Compound; Space group; System; Functional; net spin moment [μB/atom]
MnFe14Al; Cmmm; +1.5% uniaxial strain along [001]; PBEsol; 1.90
Fe8GaN4; I4/m; -; r2SCAN; 0.83
FeCl2F6; R-3; -; PBEsol; 0.22
CoCu; C2; -; rSCAN; 0.87
Gd2MoO2; I4/mmm; +2% uniaxial strain along [001]; r2SCAN-L; 3.58
Fe2Pt; C2/m; -; r2SCAN; 2.06
Mn3FeZn12; Im-3m; -; N12; 0.45
LuMoO4; I41/amd; -; PBEsol; 0.16